Calculated properties

crystal; symmetry; case; theory; remark; result
bare Ru(0001) slab; -; "bis(ethylcyclopentadienyl)ruthenium adsorbed on a full inhibitor layer of 2,2,6,6-tetramethyl-3,5-heptanedione (enol) (bound by Hthd → C11H19O2* + ½ H2; 1.9 per nm²), less one molecule per cell,, in-plane cell area 1.57 nm²"; transition-state theory on optB88-vdW//r2SCAN+rVV10; "not checked against measurements; the inhibitors move aside, over an unknown barrier; with estimated vibrations"; "Arrhenius activation energy for molecular desorption (250 °C) 1.50 eV; 150 °C rate constant for desorption as the intact molecule, as log10(k/s⁻¹) 0.5; 250 °C rate constant for desorption as the intact molecule, as log10(k/s⁻¹) 4.0; 350 °C rate constant for desorption as the intact molecule, as log10(k/s⁻¹) 6.3"
Ni(CO)₃···NH₃ precursor complex on the gas-phase oxidative-addition pathway to NiH(NH₂)(CO)₃; -; calculated as a singlet; ωB97M-V//ωB97X-D3(BJ); not checked against measurements; ΔH(298 K) relative to separated reactants -51.7 kJ mol⁻¹
amorphous-phase Ga₂O₃; -; O atom (bonded to 3 Ga at 1.81 to 2.03 Å), defect-free, melt-quenched sample 3; HSE06 on r2SCAN geometries; "such values missed their lab check; a learned potential made the glass"; ¹⁷O NMR quadrupolar coupling parameter C_Q 4.88 MHz
clean RuAl(110); -; Al atom (bonded to 2 C and Cl, and to 2 Ru and Al of the surface) of intact adsorbed AlMe2Cl, surface coverage 1.00 nm⁻²; PBEsol ΔSCF on r2SCAN+rVV10 geometries; "not checked against measurements; at best metastable, as a reacted form is lower"; Al 2p3/2 CLS (reference: Al bonded to 2 C and Cl in AlMe2Cl gas, WF of the adsorbate-free surface added) -2.68 eV
bare Mo(110) slab; -; "reaction MoO2Cl2 → MoO2Cl* + Cl* at a full inhibitor layer of 2,2,6,6-tetramethyl-3,5-heptanedione (enol) (bound by Hthd → C11H19O2* + ½ H2; 1.3 per nm²), less one molecule per cell,, in-plane cell area 1.54 nm²"; optB88-vdW//r2SCAN+rVV10; not checked against measurements; ΔEr for forming the adsorbed products from the non-interacting reactants -5.07 eV
α-cristobalite SiO2(101) with 4.9 single silanols per nm²; -; "O atom (in a molecule with no bond to the surface; bonded to H and S; donating an H bond to O) of intact adsorbed MeSO3H, coverage 0.61 per nm²"; PBEsol ΔSCF on r2SCAN+rVV10 geometries; its lab check passed, but had no case like this; "O 1s XPS binding energy referred to the vacuum level of the surface before adsorption and calibrated to a single measured peak 539.11 eV; O 1s chemical shift referenced to the substrate's own O 1s line 1.17 eV"
pseudomorphic W overlayer on bare TiN(111)-Ti; -; -; PBEsol; "the same calculation in r2SCAN+rVV10 missed its lab check on wetting; the slab's magnetism may be an artefact"; "energy change per atom on transferring metal from its unstrained bulk to monolayer 1 (negative when it wets) 0.92 eV; incremental formation energy per atom of layer 2 vs. unstrained bulk metal 0.09 eV; incremental formation energy per atom of layer 3 vs. unstrained bulk metal 0.49 eV; excess surface energy of the monolayer-covered substrate over the bare substrate, bulk-metal reference 1.90 J/m^2; adsorption energy per atom of the first monolayer, free-atom reference (positive = exothermic) 8.23 eV"
a-InGaZnO (In:Ga:Zn = 1:1:4); -; "Zn atom (bonded to 4 O; 3.75 Å from the defect) at interstitial H (charge -1; as H on metal; nearest metals Ga at 1.5 Å, Ga at 2.3 Å, Zn at 2.5 Å, Zn at 3.0 Å and Ga at 3.1 Å)"; HSE06 on r2SCAN geometries; "such values missed their lab check; a learned potential made the glass; usually not the lowest form at this charge"; ⁶⁷Zn quadrupolar coupling constant C_Q 13.4 MHz
amorphous In-Ga oxide (In:Ga = 1:5); -; "O atom (bonded to 2 In and 1 Ga; to 2 In and 2 Ga without the defect; 3.13 Å from the defect) at interstitial H (charge -1; as H on metal; nearest metals Ga at 1.7 Å, Ga at 1.8 Å, Ga at 2.3 Å, Ga at 2.8 Å and In at 3.3 Å)"; HSE06 on r2SCAN geometries; "such values missed their lab check; a learned potential made the glass; usually not the lowest form at this charge"; ¹⁷O NMR quadrupolar coupling parameter C_Q 4.47 MHz
hydroxylated m-ZrO₂(-111) with 4.5 bridging OH/nm²; -; "reaction EtOH → OEt* + H* (by O-H scission; EtOH = ethanol), in-plane cell area 1.33 nm², pressure of the gas 10 Pa"; transition-state theory on ωB97M-V//r2SCAN+rVV10; "r2SCAN+rVV10 missed its lab check on sticking probabilities; a lower path may exist; includes a rearrangement of the surface; with estimated vibrations"; log10(k/s⁻¹) from the adsorbed state at 250 °C 7.9
YRh2Si2; I4/mmm; r2SCAN structure; HSE06 + Boltzmann transport with a constant mean free path; not checked against measurements; "transverse orbital magnetoresistance ratio averaged over three axes for field times mean free path of 100 T nm 0.49 %; transverse orbital magnetoresistance ratio averaged over three axes for field times mean free path of 1000 T nm 17 %; orbital LMR at B × MFP = 100 T nm (mean of three axes) 0.23 %; orbital LMR at B × MFP = 1000 T nm (mean of three axes) 10 %"
a-InGaZnO₄ obtained at a quenching rate of 3 K ps⁻¹; -; O atom (bonded to 1 In, 1 Ga and 1 Zn at 1.88 to 2.20 Å), defect-free, melt-quenched sample 2; r2SCAN; "such values missed their lab check; a learned potential made the glass"; "¹⁷O NMR quadrupolar coupling parameter C_Q 4.07 MHz; asymmetry ηQ of the quadrupole coupling tensor 0.72"
the reaction SiH3N(CH3)2* → N(CH3)2* + SiH3* on Si-terminated CoSi2(111); -; -; rev-vdW-DF2; "this method missed its lab check; the surface itself rearranges; only an estimate, as no saddle converged"; "ETS − EIS, with the adsorbed reactant as initial state 0.70 eV; ETS − E(gas-phase reactant) -0.30 eV"
monoclinic hafnium oxide; P2₁/c; iron interstitial (Feᵢ), orientation-averaged, defect charge +3, spin moment 3 μB, concentration 1·10²⁰ cm⁻³, neglecting scattering by free electrons and holes; r2SCAN + T-matrix and Boltzmann transport; "this method missed its lab check on dopants that give free carriers; the defect's scattering is probably a little low; leaves out scattering by the defect's spin or reorientation; the host's anharmonic force constants fit less well than usual"; "relative lowering of the 300 K lattice thermal conductivity 22 %; extra thermal resistivity at room temperature 21 m K/kW"
the gas-phase oxidative addition RhCp + CH3CH2I → Rh(C2H5)CpI; -; -; ωB97X-D3(BJ); -; "activation entropy ΔS‡ at 298 K and 1 bar (triplet pathway, relative to isolated reactants) -152.6 J/(mol K); zero-point vibrational energy (ZPVE) contribution to the enthalpy of activation from the isolated reactants on the triplet surface -1.7 kJ mol⁻¹"
H/Si₀.₅Ge₀.₅(100)-(2×1) at a coverage of 1 H per dimer atom; -; recoil ejection of GeH from the surface, kick along the outward normal to the group GeH as a whole, which has 1 Ge-Ge and 2 Ge-Si bonds to the surface and whose Ge lies 1.46 Å below the highest atom, 1.22 nm² cell at 0 K, one trajectory after a recoil of 9.53 eV; r2SCAN molecular dynamics; -; "GeH height at 112.58 fs relative to its initial position 3.51 angstrom; GeH height at 140.42 fs relative to its initial position 4.01 angstrom; GeH height at 174.02 fs relative to its initial position 4.51 angstrom"
the reaction IrCl* → Ir* + Cl* on Al/Ir-terminated IrAl(110); -; -; rev-vdW-DF2; this method puts whole depositions too far uphill; reaction energy relative to isolated adsorbed species, without coadsorbate interactions 0.55 eV
interstitial H in amorphous In-Ga-Zn oxide (In:Ga:Zn = 2:2:1); -; charge 0, with H bonded to Zn at 1.66 Å, Ga at 1.92 Å, and 2.10 Å from the nearest O; r2SCAN; a learned potential made the glass; Bader charge on H -0.22 e
amorphous Al₂O₃ with 7.2 OH per 100 Å² of surface; -; "MoO2Cl2 adsorbed on a full inhibitor layer of 1,2-ethanedithiol (bound by ethanedithiol + OH* → C2H5S2* + H2O; 2.7 per nm²), in-plane cell area 1.11 nm²"; transition-state theory on r2SCAN+rVV10; "not checked against measurements; one patch of a glass that a learned potential made; the slab has a lower form; with estimated vibrations"; "Arrhenius activation energy for molecular desorption (400 °C) 1.01 eV; log10 of the prefactor of molecular desorption in s⁻¹ at 400 °C 18.6; 250 °C rate constant for desorption as the intact molecule, as log10(k/s⁻¹) 8.9; 400 °C rate constant for desorption as the intact molecule, as log10(k/s⁻¹) 11.0; 550 °C rate constant for desorption as the intact molecule, as log10(k/s⁻¹) 12.4"
a-InGaZnO (In:Ga:Zn = 10:1:1); -; In atom (bonded to 6 O at 2.08 to 2.38 Å), defect-free, melt-quenched sample 4; HSE06 on r2SCAN geometries; "such values missed their lab check, which had only other elements; a learned potential made the glass; the sign means little, as η is near 1"; ¹¹⁵In quadrupolar coupling constant C_Q 163 MHz
the gas-phase protolysis Co(tmeda)Cl2 + HI → Co(tmeda)ClI + HCl; -; tmeda: tetramethylethylenediamine; r2SCAN-D4//ωB97X-D3(BJ); the same calculation in ωB97M-V missed its lab check on activation energies; Δ‡H at 298 K (quartet path, vs. separated reactants) -10.5 kJ mol⁻¹
a-InGaZnO (In:Ga:Zn = 1:4:1); -; "14 O atoms (those within 4 Å of the defect) at an O vacancy holding one H (charge +1; as H on metal; the missing O was bonded to 1 In and 2 Ga; nearest metals Ga at 1.9 Å, In at 2.5 Å, Ga at 2.9 Å, Ga at 2.9 Å and Ga at 3.3 Å)"; r2SCAN; "not checked against measurements; a learned potential made the glass; without the cell's charged background, about 0.2 eV higher per unit of positive charge"; mean O 1s binding energy shift in the initial-state approximation, relative to the same atoms without the defect 0.13 eV
bare W(110) slab; -; "reaction HfCp(NMe2)3 → Hf(C5H5)(NMe2)2* + NMe2* (HfCp(NMe2)3 = (cyclopentadienyl)tris(dimethylamido)hafnium) at a full inhibitor layer of butyl(dimethylamino)dimethylsilane (bound by SiMe2(nBu)(NMe2) → SiC8H20N* + ½ H2; 2.0 per nm²), less one molecule per cell,, in-plane cell area 1.48 nm²"; optB88-vdW//r2SCAN+rVV10; "not checked against measurements; from a constrained structure, not a true saddle; the top may be a constrained point on the way into the layer"; "energy of the transition state with respect to the separated reactants 0.01 eV; activation energy from the adsorbed state 1.18 eV; shift of the transition-state energy by the inhibitor, inhibited less uninhibited surface, each at its best site 2.24 eV"
N on O's site in a stack of amorphous HfO₂ between Ti₃AlC(001) electrodes; -; interface #1, 8.8 Å from the electrode's outermost atomic layer, in amorphous HfO₂, CN = 3 (Hf), 7.2×10¹³/cm²; LAK; one site in one model; "charge state of the defect when the electrode sets the Fermi level -1 e; number of electrons donated to the metal gate by the defect, Bader partitioning -0.17; charge state of the N atom by Bader charge partitioning -1.82 e"